First-principles data

wet-etch step in which H₃PO₄ and H₃O⁺ in water jointly break the Si-O bond of the SiO₂ cluster model SiF₃-OSiH₃, 3 further explicit waters, etchant at 1 mol/L, its parts already together, associative path by LC-ωPBE-D3(BJ)/SMD//B3LYP-D4 (remark: this method missed its lab check; rough, as its top isn't a saddle) -> activation free energy at 25 °C (largest rise from the reactants or any earlier minimum) 58.7 kJ/mol, log10(k_Eyring/s⁻¹) per bond at 25 °C with 1 mol/L pre-associated etchant 2.5
aqueous-phase reaction Si(OH)₃-Si(GeH₃)₃ + F⁻ (Si–Si cleavage, SiGe cluster model), 3 further explicit waters, etchant at 1 mol/L, associative path by PBE0-D3(BJ)/SMD//B3LYP-D4 (remark: this method missed its lab check) -> activation free energy at 25 °C (largest rise from the reactants or any earlier minimum) 46.5 kJ/mol, per-bond log10 TST rate (rate in s⁻¹) for 1 M etchant at T = 25 °C 4.7
aqueous cleavage of the Si-O bond of Si(OH)₂-O in the ring Si(OH)₂O(SiH₂O)₄ (a cluster model of SiO₂) by H₂F₃⁻, 3 further explicit waters, etchant at 1 mol/L, associative path by PBE0-D3(BJ)/SMD//B3LYP-D4 (remark: this method missed its lab check) -> activation free energy at 25 °C (largest rise from the reactants or any earlier minimum) 44.1 kJ/mol, per-bond log10 TST rate (rate in s⁻¹) for 1 M etchant at T = 25 °C 5.1
the aqueous cleavage of the Si-Si bond of SiH2(SiH3)-SiH3 (a cluster model of silicon) by HF2⁻, 6 further explicit waters, etchant at 1 mol/L, an alternative to the lowest path found, direct path with no adduct by ωB97M-V/SMD//B3LYP-D4 (remark: this method missed its lab check; rough, as a constrained structure stands in for a saddle) -> activation free energy at 25 °C (largest rise from the reactants or any earlier minimum) 111.5 kJ/mol